Calculated properties

crystal & symmetry & system & method & remark & result \\
\hline
RhAgCuAl$_5$ intermetallic & P3m1, No. 156 & - & PBEsol & - & average DOS within approximately ±0.2 eV of the Fermi level 0.339 states/eV per atom \\
magnesium lead chloride (Mg$_2$PbCl$_6$) & P-31m, No. 162 & biaxial ε$_∥$ = +3%, (0001) plane & TM & - & m$_e$* 0.90 m0 \\
MnCo2Al5 & I4/mmm & - & LDA & doubtful: it includes the strain energy of another functional's geometry & ΔH$_f$ -0.40 eV/atom \\
Cd2Sn2AsSb3 & C2 & -2.25% biaxial strain in the (100) plane, other dimensions held & r²SCANh & - & computed min. direct gap 0.470 eV \\
Pt$_2$TaSSe$_5$ & P3m1, No. 156 & - & LDA & - & average DOS within approximately ±0.2 eV of the Fermi level 0.341 states/eV per atom \\
tin telluride (SnTe$_2$) & P6$_3$mc, No. 186 & biaxial ε$_∥$ = -1%, (0001) plane & r²SCAN-L & - & computed energy band gap 0.00 eV \\
zinc tantalum oxide (ZnTa$_2$O$_6$) & P4$_2$/mnm, No. 136 & (100) plane strained biaxially by +1.5%, remaining dimensions unchanged & PBEsol & - & E$_{onset}$ (α = 10 μm⁻¹) 3.371 eV; reflectance R at λ = 589 nm 19.68 %; index of refraction at 589 nm 2.595; Im(ñ) at 589 nm 0.000; index of refraction at 193 nm 1.591; Im(ñ) at 193 nm 1.254 \\
sodium gallium chloride (Na$_4$GaCl$_5$) & C2/m, No. 12 & biaxial ε$_∥$ = +1%, (001) plane & HSE06 & - & mean atomic volume 24.1 Å³/atom \\
gadolinium gallium oxide (GdGaO$_3$) & Pm-3m, No. 221 & - & mBEEF & - & hole effective mass (harmonic mean over directions) 0.735 m0; highest spin moment of any atom 6.820 Bohr magnetons; optical transition energy (median) 8.247 eV \\
Ag$_2$Ni$_5$ intermetallic & I4/mmm, No. 139 & - & EAM (force field) & - & K$_0$ 113 GPa \\
copper molybdenum fluoride (CuMoF$_6$) & P-3, No. 147 & - & PBEsol & - & net magnetic moment μ 0.29 μB per atom \\
Ti2Co3Si & P63/mmc & - & PBEsol+SOC & - & average DOS within approximately ±0.4 eV of the Fermi level 1.089 states/eV per atom \\
nickelphosphide (Ni$_3$P) & - & -2.4% strain applied along the [001] axis & r2SCAN & - & average DOS within approximately ±0.4 eV of the Fermi level 0.620 states/eV per atom; ΔE vs. the undeformed cell 3.340 meV per atom; uniaxial stress σ (positive in tension) -4.115 GPa \\
TaTiW$_2$ intermetallic & P4/mmm, No. 123 & - & optB86b-vdW & - & computed energy band gap 0.00 eV \\
V$_6$CrRu intermetallic & Cmmm, No. 65 & - & PBEsol & - & ΔH$_f$ -0.18 eV/atom \\
chalcopyrite ZnSnP2 & I-42d & +1% biaxial strain in the (110) plane & PBEsol+D3 & - & mean atomic volume 22.4 Å³/atom \\
WMo$_2$Co intermetallic & R-3m, No. 166 & - & r2SCAN & - & unit-cell parameter a 2.721 angstrom; lattice parameter c 27.97 angstrom; theoretical density 12.08 g cm⁻³; mean distance to the closest neighbouring atom 2.692 angstrom \\
Ta$_{11}$Cr intermetallic & Cmmm, No. 65 & pressurized to 12 GPa & PBEsol & - & mean atomic volume 16.3 Å³/atom \\
C$_5$H$_5$BrClN & Pca2$_1$, No. 29 & - & LDA & - & m$_e$* 3.42 m0 \\
Ta$_3$Co$_5$ intermetallic & Cmmm, No. 65 & pressurized to 4 GPa & r2SCAN & - & mean atomic volume 12.7 Å³/atom \\
TiMo$_3$Al$_8$ intermetallic & Pm, No. 6 & - & PBEsol & - & computed energy band gap 0.00 eV \\
CdCu$_8$ intermetallic & I4/mmm, No. 139 & - & PBEsol & - & ΔH$_f$ 0.04 eV/atom \\
barium cerium oxide (Ba$_3$Ce$_4$O$_9$) & R3, No. 146 & - & mBEEF & - & computed energy band gap 0.00 eV \\
Cd$_4$PbS$_3$Se$_2$ & R3m, No. 160 & - & optB88-vdW & - & hole effective mass (harmonic mean over directions) 0.398 m0 \\